Computed values

According to PBEsol ΔSCF on r2SCAN+rVV10 geometries, a C atom (bonded to H, O and C) of intact adsorbed benzaldehyde on bare Cu(111) (coverage 1.14 per nm²) (remark: not checked against measurements) has a core-level C 1s binding-energy shift (relative to C bonded to H, O and C in gaseous benzaldehyde, after adding the adsorbate-free surface's work function) of -2.80 eV.